* (100) TiO2/GeO2 SL (anatase), 2 and 1 cation planes in turn, stress-free, space group Imma, the ideal anatase cell's axes, single domain at 0 K and fixed strain: PBEsol (remark: the same calculation in r2SCAN+rVV10 missed its lab check) average static dielectric constant 29.6, out-of-plane static relative permittivity 32.6, a-axis static dielectric constant 32.6, εb(0) 35.2, c-axis static κ 21.1
* amorphous Ga-Zn oxide (Ga:Zn = 1:5), O atom (neighbours Zn at 1.90 Å (which has 4 O), Zn at 1.96 Å (4 O), Zn at 1.97 Å (4 O), Zn at 2.03 Å (4 O)), defect-free, quenched sample 4, 1 eV broadening, energy scale calibrated to ZnO's measured peak: r2SCAN with half a core hole (remark: not checked against measurements; a learned potential made the glass) peak absorption cross section at the oxygen K edge (1st peak out of 3) 0.83 Mb, O K-edge absorption cross section at the 2nd of 3 peaks 1.02 Mb, O K-edge XANES intensity at the top of peak 3 of 3 (as a cross section) 1.00 Mb
* hydroxylated α-cristobalite SiO2(101) (single silanols, 4.9 OH/nm²), reaction O-ZnMe* + NH3 → O-Zn(NH2)* + CH4 (co-reactant's ligand exchange; following O-H* + ZnMe2 → O-ZnMe* + CH4; the grafted Zn is bonded to one O of the surface), 1.63 nm² cell: transition-state theory on HSE06-D3(BJ)//r2SCAN+rVV10 (remark: r2SCAN+rVV10 missed its lab check on barriers) base-10 logarithm of the forward reaction rate (s⁻¹ per vacant site) for the gaseous reactant at 1 Torr and 200 °C 0.4, base-10 logarithm of the forward reaction rate (s⁻¹ per vacant site) for the gaseous reactant at 1 Torr and 300 °C 0.6, base-10 logarithm of the forward reaction rate (s⁻¹ per vacant site) for the gaseous reactant at 1 Torr and 400 °C 0.8, lg(k/s⁻¹) for passage over the barrier from the adsorbed state at 100 °C -0.8, lg(k/s⁻¹) for passage over the barrier from the adsorbed state at 200 °C 1.9, lg(k/s⁻¹) for passage over the barrier from the adsorbed state at 300 °C 3.6
* parallel bilayer of Sb2Te3 in AbCaB CaBcA stacking, sites lettered from the bottom, anions in capitals: rev-vdW-DF2 (remark: not checked against measurements; sensitive to the choice of valence shells) distance from the top atomic plane of the lower layer to the bottom atomic plane of the upper layer 2.751 angstrom
* anatase (O2Ti), nearest-neighbor Al_Ti–F_O pair, charge +1, spin 1/2, about C1 symmetry, nucleus: O with 1 Al at 1.84 Å and 2 Ti at 1.90 to 1.98 Å, 2.65 Å from the atom with the most spin: HSE06 (remark: a lower, rearranged state exists) integrated p spin density inside the atomic PAW sphere 0.033 electrons
* InSb (F-43m) with Si on 6.25% of the Sb sites (9.0×10²⁰ cm⁻³), periodic array of neutral dopants, at the undoped r2SCAN+rVV10 lattice, no spin-orbit coupling: TASK on r2SCAN geometries (remark: not checked against measurements) EV − EF 0.318 eV, energy difference between the conduction band edge and the Fermi level (Ec − EF) 0.740 eV
* diamond cubic Si, nearest-neighbor F_i–O_i pair, net spin 0 μB at charge +1 and 1 μB at charge 0: HSE06 + one-dimensional multiphonon theory (remark: one charge is never the lowest (negative U); from an extrapolated curve; near or past the s-wave limit, so it only shows fast capture; such values missed their lab check badly, and real capture can be far faster) electron trapping cross-section at 300 K, direct multiphonon mechanism, trap charge +1 before capture 6.9e-14 cm², electron trapping cross-section at 450 K, direct multiphonon mechanism, trap charge +1 before capture 7.8e-14 cm², direct multiphonon rate coefficient for electron capture at T = 300 K into the defect with initial charge q = +1 1.4e-06 cm³/s, activation energy of the electron capture cross-section near 300 K, charge state +1 0.02 eV
* decomposition of MoF5* into MoF4* and F* over the Mo/Si-terminated (110) facet of MoSi2 in its tetragonal phase: optB88-vdW//rev-vdW-DF2 (remark: the same calculation in rev-vdW-DF2 missed its lab check; it probably has a faster way to split) activation energy (Ea) relative to the adsorbed reactant state 0.42 eV, ETS − E(gas-phase reactant) -3.15 eV
* hexagonal La2O3 [P-3m1], C on La's site, net spin 1 μB at charge 0 and 0 μB at charge -1, in a metastable form at charge 0: HISS (remark: it has rearranged away from the named sites; one charge is never the lowest (negative U); one vibration describes it poorly; the host also self-traps holes; such barriers missed their lab check, and real ones can be far lower) Eb,p (classical, CC diagram, q = -1 before capture) 0.27 eV, Marcus hole-capture barrier, q = -1 0.15 eV
* non-crystalline Ga2O3, Ga atom (bonded to 5 O; 3.71 Å from the defect) at an O vacancy with one H 2.4 Å away (charge -1; as H on metal; the missing O was bonded to 4 Ga; the metals nearest to the vacant site are Ga at 1.2 Å, Ga at 1.5 Å, Ga at 3.2 Å, Ga at 3.4 Å and Ga at 3.4 Å): HSE06 on r2SCAN geometries (remark: such values missed their lab check; a learned potential made the glass; metals trap two of the electrons) ⁷¹Ga C_Q 7.4 MHz
* amorphous InGaO_x (In/Ga = 2/1), In atom (bonded to 6 O at 2.07 to 2.23 Å), defect-free, quenched sample 8: r2SCAN (remark: such values missed their lab check, which had only other elements; a learned potential made the glass) ¹¹⁵In nuclear quadrupole coupling constant (C_Q) 170 MHz, asymmetry parameter η of the electric field gradient tensor 0.71
* cubic AlOs [Pm-3m, No. 221], titanium diffusion by exchange with a vacancy, starting from Ti on Os's site and a vacancy of Os, whose lowest pair has Ti moved to Al's site, rich limits set by the pure elements or spontaneous vacancies, ignoring other compounds: PBEsol on r2SCAN geometries (remark: the same calculation in r2SCAN missed its lab check; an upper bound; diffusion in real samples may be far faster) Os-rich activation energy for diffusion via equilibrium vacancies 4.14 eV, Al-rich activation energy for diffusion via equilibrium vacancies 3.44 eV